DFT results

orthorhombic MgLa2Zn4In3 [C222], Ge atom occupying an In lattice site (GeIn) (4-fold site), 1/9 substitution | GGA-PBEsol | mean density of states in a window of roughly ±0.4 eV centred on EF: 0.374 states/eV per atom